First-principles data

- Ag3BiSe4 in C2/m: r2SCAN+rVV10 width of the hyperbolic range of photon energy 0.00 eV, chroma C* 8, lightness L* 71, redness a* -1, yellowness b* -7, least plasma energy over polarisations 2.81 eV
- Pt9In2Pb in P4/mmm: r²SCAN net moment 0.0 μB per atom
- RuMo2Se4 in P-1: r²SCAN lattice thermal conductivity in its best direction at 300 K by the Boltzmann equation in r2SCAN 10.02 W/(m K)
- La2GeCl2 in P-3m1: r2SCAN+rVV10 density 4.86 g/cm³, energy above competing phases -12 meV/atom, cohesive energy 5.04 eV/atom